First-principles data

B on Si's site next to Zn on Si's site in diamond cubic Si (Fd-3m) (charge 0, spin 1/2, about Cs symmetry, nucleus: Si with 4 Si at 2.35 to 2.36 Å, 3.79 Å from the atom with the most spin, mean of 2 alike) was studied in r²SCAN on HSE06 geometries (remark: the ground state is unsure; probably depends on the cell's size; the isotropic part lacks core polarization), where its Fermi-contact hyperfine coupling a for silicon-29 equals -6.65 MHz and its ²⁹Si anisotropic hyperfine parameter b (with A∥ = a + 2b) equals -2.50 MHz.